Simulation summary

Calculations on a neutral Ni antisite on the Co site (Ni_Co) in cubic CoNiSi in No. 216 (simulation box of 24 atoms) with PBE yield a density of states within about 0.4 eV of the Fermi level of 1.206 states/eV per atom, a spin polarisation near the Fermi level of -50.29 %, a net spin moment of the cell of 10.13 μB and a largest spin moment on one atom of 1.274 μB.
With r²SCAN, we obtain for a neutral Sn-on-Co antisite in quaternary Heusler MnCoNiSn in F-43m (32-atom cell) a density of states within about 0.4 eV of the Fermi level of 0.394 states/eV per atom, a spin polarisation near the Fermi level of -22.85 %, a net spin moment of the cell of 44.5 μB and a largest spin moment on one atom of 3.690 μB.
With PBEsol, we obtain for Mn2SeTe in P-6m2 (remark: doubtful: the average over energy may be far from the value at the Fermi level itself, and can even change the other way) a density of states within about 0.4 eV of the Fermi level of 0.357 states/eV per atom.
Calculations on Sn on the In site (Sn_In) in orthorhombic LiInOTe in No. 25 (substitution level 1/8) with LDA yield a density of states within about 0.4 eV of the Fermi level of 0.184 states/eV per atom.
With rSCAN, we obtain for a neutral In vacancy (site 2 of 3) in In3Al3N4P2 in P3m1 (36-atom cell) a density of states within about 0.4 eV of the Fermi level of 0.108 states/eV per atom.
With PBE, we obtain for InAlPSb in P3m1 a density of states within about 0.4 eV of the Fermi level of 0.111 states/eV per atom.
With PBE, we obtain for a two-dimensional structure of TaS2 (remark: doubtful) a density of states within about 0.4 eV of the Fermi level of 0.619 states/eV per atom.
With PBEsol, we obtain for a neutral Ba vacancy defect (Vac_Ba) (7-fold site) in orthorhombic Ba7Ga4As9 in No. 59 (simulation box of 40 atoms) a density of states within about 0.4 eV of the Fermi level of 0.257 states/eV per atom.
With LDA, we obtain for Cd substituting for Al (next to 9 Al and 3 Mo) in MoAl5 in P-1 (1 in 30) a density of states within about 0.4 eV of the Fermi level of 0.220 states/eV per atom.
With PBEsol, we obtain for a neutral Mo vacancy in V2TaMoC4 in C2/m (32-atom cell) a density of states within about 0.4 eV of the Fermi level of 0.433 states/eV per atom.
Calculations on a neutral Si vacancy defect (Vac_Si) (4-fold site) in hexagonal Si2CGe in No. 186 (simulation box of 32 atoms) with PBE yield a density of states within about 0.4 eV of the Fermi level of 0.177 states/eV per atom.
With r2SCAN+D3(BJ), we obtain for Cl on the Se site (Cl_Se) (site 6 of 6) in trigonal SnPt3S2Se6 in No. 156 (Cl doping level: 16.7%) (remark: doubtful) a density of states within about 0.4 eV of the Fermi level of 0.302 states/eV per atom.
With WC, we obtain for Nb2Cd3P4 in P-43m a density of states within about 0.4 eV of the Fermi level of 0.590 states/eV per atom.
Calculations on a neutral Li antisite on the Ag site (Li_Ag) in cubic Li3Ag in No. 225 (simulation box of 32 atoms) with WC yield a density of states within about 0.4 eV of the Fermi level of 0.380 states/eV per atom.
With rev-vdW-DF2, we obtain for zinc-blende SnGe a density of states within about 0.4 eV of the Fermi level of 0.084 states/eV per atom.
Calculations on hexagonal InVP2Br2 in No. 187 with r²SCAN yield a density of states within about 0.4 eV of the Fermi level of 0.527 states/eV per atom.
With r²SCAN, we obtain for a neutral Pd vacancy defect (Vac_Pd) (next to 12 Pd) in cubic LiPd7 in No. 225 (simulation box of 32 atoms) a density of states within about 0.4 eV of the Fermi level of 1.075 states/eV per atom.
Calculations on a neutral C interstitial defect (C_i) in rhombohedral Sb (simulation box of 32 atoms) with PBEsol yield a density of states within about 0.4 eV of the Fermi level of 0.356 states/eV per atom.
With PBE+D3(BJ), we obtain for trigonal TiPtSe4 in No. 164 a density of states within about 0.4 eV of the Fermi level of 0.308 states/eV per atom.
With r2SCAN+SOC, we obtain for Pt substituting for Ni in L10 NiCu in P4/mmm (25% Pt) (remark: doubtful: the average over energy may be far from the value at the Fermi level itself, and can even change the other way) a density of states within about 0.4 eV of the Fermi level of 0.976 states/eV per atom.
With PBEsol, we obtain for orthorhombic TiTaSi4 in No. 22 a density of states within about 0.4 eV of the Fermi level of 0.274 states/eV per atom.
Calculations on a sheet of TiGeS2Se2 with RPBE yield a density of states within about 0.4 eV of the Fermi level of 0.206 states/eV per atom.
Calculations on a neutral Sn vacancy defect (Vac_Sn) (site 3 of 3) in monoclinic CuSnO2 in No. 6 (simulation box of 24 atoms) with SCAN yield a density of states within about 0.4 eV of the Fermi level of 0.401 states/eV per atom.
With PBEsol, we obtain for a neutral C antisite on the N site (C_N) in rhombohedral Zr3CN in No. 148 (simulation box of 30 atoms) a density of states within about 0.4 eV of the Fermi level of 0.608 states/eV per atom.